DFT results

| formula | space group | case | functional | cell length a [Å] | mean dopant-site bond length (CN = 12) [Å] | atomic volume change ΔΩ/Ω$_{0}$ [%] |
|---|---|---|---|---|---|---|
| Ni3Si | Pm-3m | Pb substituting for Si, 1 in 8 | DFT-r2SCAN | 3.505 | 2.590 | 3.577 |